PBEsol gives Ta on the Sc sublattice at the Σ5 (210)[001] symmetric tilt GB of Cu3Au-type Al3Sc (one segregated atom for every 1.12 nm² of boundary) (remark: not checked against measurements) an E_seg at the most stable segregation site, relative to a substitutional site in bulk Al3Sc (negative if bound) of -0.14 eV.